Computed values

Task: estimate the r²SCAN result for the (100) surface of BaTiO3 in P4mm (tetragonal perovskite structure, 15.9 Å slab, relaxed in the 1×1 cell, cut between atomic planes 1.99 Å apart, with Ti and O outermost on one side and Ba and O on the other) (remark: in r2SCAN the structure is unstable, or nearly so, even before it's strained; may depend on the slab's thickness; may be a surface state).
Answer: ionisation energy of the Ti- and O-terminated surface 5.93 eV and ionisation energy of the Ba- and O-terminated surface 2.22 eV

Task: estimate the r²SCAN result for the (111) face of gallium(III) phosphide (GaP) in F-43m (18.9 Å slab, with a stepped cut in a cell of 7.71 × 7.71 Å at 60°) (remark: may depend on the slab's thickness; may be a surface state).
Answer: ionization potential, lower of its 2 distinct values 4.52 eV and ionisation potential, upper of its 2 distinct values 4.82 eV